Computed values

## HfNbIr2Si2 in Pmn21
DFT-r2SCAN results
formation energy: -1.04 eV/atom